First-principles data

With LAK on r2SCAN geometries, we obtain for an O atom (bonded to 3 In; to 3 In and 1 Ga without the defect; 1.45 Å from the defect) at interstitial H (charge -1; as a hydroxyl; nearest metals Ga at 2.4 Å, In at 2.7 Å, In at 2.7 Å, In at 2.8 Å and In at 2.8 Å) in amorphous mixed oxide of indium, gallium and zinc in the atomic proportions 2:1:1 (remark: such values missed their lab check; a learned potential made the glass; metals trap two of the electrons, and in HSE06 such forms are almost never as stable as charge +1) a nuclear quadrupole coupling constant C_Q of ¹⁷O of 3.20 MHz.

With HSE06 on r2SCAN geometries, we obtain for an O atom (bonded to 2 Ga and 1 Zn at 1.83 to 1.92 Å) in InGaZnO$_4$ (amorphous, low density, 5.24 g/cm³) (defect-free, melt-quenched sample 2) (remark: such values missed their lab check; a learned potential made the glass) a nuclear quadrupole coupling constant C_Q of ¹⁷O of 5.56 MHz.

Calculations on an O atom (bonded to 3 Ga; 3.39 Å from the defect) at an O vacancy (charge +2; the missing O was bonded to 3 Ga; nearest metals Ga at 2.1 Å, Ga at 2.4 Å, Ga at 3.0 Å, Ga at 3.2 Å and Ga at 3.5 Å) in amorphous Ga$_2$O$_3$ with HSE06 on r2SCAN geometries (remark: such values missed their lab check; a learned potential made the glass; the structure isn't a minimum in HSE06; includes a lasting rearrangement of the glass) yield a nuclear quadrupole coupling constant C_Q of ¹⁷O of 6.73 MHz.

Calculations on an O atom (bonded to 2 In and 1 Ga at 1.81 to 2.14 Å) in a-In-Ga-O (cation ratio In:Ga = 1:5) (defect-free, melt-quenched sample 2) with r2SCAN with semicore states (remark: such values missed their lab check; a learned potential made the glass) yield a nuclear quadrupole coupling constant C_Q of ¹⁷O of 5.05 MHz.

Calculations on an O atom (bonded to 2 In and 1 Ga at 1.82 to 2.15 Å) in amorphous In-Ga-Zn oxide (In:Ga:Zn = 2:2:1) (defect-free, quenched sample 7) with LAK on r2SCAN geometries (remark: such values missed their lab check; a learned potential made the glass; the sign means little, as η is near 1) yield a nuclear quadrupole coupling constant C_Q of ¹⁷O of 3.81 MHz.

With LAK on r2SCAN geometries, we obtain for an O atom (bonded to 3 Ga; 2.74 Å from the defect) at an O vacancy holding one H (charge +1; as H on metal; the missing O was bonded to 3 Ga; nearest metals Ga at 1.9 Å, Ga at 2.3 Å, Ga at 2.3 Å, Zn at 2.5 Å and Ga at 3.4 Å) in amorphous mixed oxide of indium, gallium and zinc in the atomic proportions 1:2:1 (remark: such values missed their lab check; a learned potential made the glass) a nuclear quadrupole coupling constant C_Q of ¹⁷O of 5.09 MHz.